compound & symmetry & functional & remark & excess enthalpy over a mechanical mixture of I4/mmm PbCd₂Sn₂S₅ and I4/mmm PbHg₂Sn₂S₅ [meV atom⁻¹] \\
\hline
PbCdHgSn2S5 & I4mm & PBE & doubtful: the cell and its end members may not have kept one structure & -1.878 \\